Computed values

| crystal | case | functional | remark | total-energy difference (strained minus stress-free cell) [meV per formula unit] | mean biaxial stress (negative if compressive) [GPa] |
|---|---|---|---|---|---|
| rutile TiO2 | (110) film at +2% biaxial strain, space group Ima2 | r2SCAN+rVV10 | not checked against measurements | 36.2 | 8.4 |